Computed values

Crystal  Symmetry  System  Functional  Remark  Result
reaction 3 Ir(EtCp)(cod)(g) + 5 SiH4(g) → Ir3Si5(s) + 3 cyclo[C(CHCH3)CHCHCHCH](g) + 6 C2H4(g) + 3 C2H2(g) + 5/2 H2(g) + 6 CH4(g)  -  cod: 1,5-cyclooctadiene  optB88-vdW//rev-vdW-DF2  this method missed its lab check, putting depositions too far uphill  electronic reaction energy 0.54 eV; reaction free energy with each gas at 1 bar (200 °C) -9.66 eV; reaction free energy with each gas at 1 bar (300 °C) -11.74 eV; reaction free energy with each gas at 1 bar (400 °C) -13.81 eV
aqueous CH4N5⁺ ion  -  singlet, protonated at ring N ×2; ligand, in any protonation state: 5-aminotetrazolate  ωB97M-V/SMD//B3LYP-D4 with no outer waters  -  HOMO energy -10.474 eV; LUMO energy (may be a diffuse state) 1.060 eV; continuum solvation energy -314.3 kJ/mol; dipole moment (about the center of mass) 8.28 D
bare Cu(111) slab  -  reaction HCOOH → CHO2* + H* (by C-H scission), in-plane cell area 0.88 nm²  r²SCAN+rVV10  this method missed its lab check on barriers  activation barrier (from the adsorbed state) 1.09 eV; transition-state energy (relative to the separated reactants) 0.49 eV
monoclinic ZrO2  P21/c  Ge on Zr's site next to interstitial O, in its lowest form at each charge  hybrid DFT (HSE06)  not checked against measurements  relaxation volume (charge -2, Fermi level at the valence band top) -1.0 Å³; relaxation volume (charge -2, Fermi level at the conduction band bottom) 0.2 Å³; slope of the formation energy with tensile biaxial strain in the (001) plane (charge -2, Fermi level at the valence band top) 90 meV/%; slope of the formation energy with tensile strain under uniaxial stress along [100] (charge -2, Fermi level at the valence band top) 46 meV/%
yttrium-doped ZrO2 in the polar Pca2_1 phase, Y on 6.25% of cation sites with compensating V_O on 1.56% of O sites  -  (111) layer under equibiaxial strain of -1%, one Zr30Y2O63 special quasi-random cell, domain-wall-free switching with interchange of spacer and polar sublayers  DFT (PBEsol)  the same calculation in r2SCAN+rVV10 missed its lab check; real films switch at far lower fields  intrinsic coercive field from the path's steepest slope (forward) 7.1 MV/cm; intrinsic coercive field from the path's steepest slope (backward) 5.1 MV/cm
polar orthorhombic (Pca21) ZrO2 with Sc on 3.12% of the cation sites and F on 1.56% of the anion sites  -  stress-free, one quasi-random Zr31ScO63F cell, uniform polarization reversal through the tetragonal structure  r²SCAN+rVV10  not checked against measurements  switching barrier 44.1 meV per formula unit; energy of the reversed state relative to the start, with the dopants left in place 3.9 meV per formula unit; spontaneous polarization (half the charge switched along c) 52.3 μC/cm²
Si(100)-(2×1) with the dangling bond of every dimer atom saturated by one Cl  -  surface Si atom (bonded to Cl and 2 Si, and to O of the adsorbate; 1.9 Å below the adsorbate-free surface's top heavy atom; one of 2 alike) beside reacted N2O (split into N2 (with no bond to the surface) and O (on Si)), adsorbed at an areal density of 0.85/nm²  PBEsol ΔSCF on r²SCAN+rVV10 geometries  other products may be lower  core-level Si 2p3/2 binding energy (from the vacuum level of the adsorbate-free surface, calibrated to one measured line) 106.53 eV; core-level Si 2p3/2 binding-energy shift (relative to the substrate's own line) 1.53 eV
LuNiSi2  #63  relaxed using the r2SCAN functional, a the shortest axis and b the longest  r²SCAN+SOC + Boltzmann transport with a constant mean free path  the same calculation in r2SCAN missed its lab check  apparent carrier density from the size of the mean Hall coefficient at 295 K 3.50 ×10²² cm⁻³; Hall mobility at 295 K per nm of mean free path 1.25 cm²/(V s)